BEEF-vdW run on Ni4AuIn (space group No. 12), 7.5 GPa finished: DOS near E_F (about ±0.2 eV) = 1.228 states/eV per atom
DFT-LDA run on InSbTe3 (space group No. 156) (remark: doubtful: it includes the strain energy of another functional's geometry) finished: E_form = -0.16 eV per atom
GGA-PBEsol run on PtAu4Cu3 (space group No. 47) finished: theoretical band gap E_g = 0.00 eV
r²SCAN+rVV10 run on Nb6Ni7 μ phase finished: DOS near E_F (about ±0.4 eV) = 1.054 states/eV per atom
PET-MAD-S 1.6 (machine-learned potential) run on chalcopyrite-type ZnSnSb2, under uniaxial strain of +1.6% in the [110] direction finished: atomic volume = 31.7 Å3/atom
SCAN run on CsAlS2 (space group No. 15) finished: theoretical band gap E_g = 4.11 eV
GGA-PBEsol run on WNi7 (space group No. 187), under uniaxial strain of -3% in the [1-100] direction finished: DOS near E_F (about ±0.2 eV) = 0.987 states/eV per atom, total energy per atom referenced to zero strain = 9.281 meV/atom, tension-positive uniaxial stress = -8.946 GPa
GGA-PBEsol run on ScPS2Se2 (space group No. 1) (remark: doubtful) finished: average ε_∞ = 7.993, long-wavelength refractive index n_∞ averaged over polarisation directions = 2.827
r²SCAN run on La2LuNiAl3Ge2 (space group No. 38), under uniaxial strain of +3% in the [010] direction finished: cell length a = 4.137 angstrom, b = 13.32 angstrom, unit-cell edge length c = 6.924 angstrom, crystal density = 6.419 g/cc, avg. NN distance r_NN = 2.723 angstrom, minimum first-shell distance around Ni = 2.595 angstrom
HSE12 run on ZrNi2Sb (space group No. 194) finished: atomic volume = 15.6 Å3/atom
HSE run on Hf3ZrRu4 (space group No. 12) finished: DOS near E_F (about ±0.4 eV) = 0.161 states/eV per atom
HSE run on layered LiNbO2, under uniaxial strain of +3% in the [1-100] direction finished: electron effective mass = 1.16 m0